DFT results

Q: What does HISS give for an oxygen vacancy with N added, close to the interface between SiO₂ and Si(001) (model 2) (depth in Si = 0.8 Å, relative to interface 1) (remark: one site in one model; shallow levels aren't counted; includes a wider rearrangement of the stack; its depth differs with its charge)?
A: The most stable defect charge state with the Fermi energy at the top of the silicon valence band is 1 e and the stable charge state with the Fermi level at the conduction band minimum of Si is 0.00 e.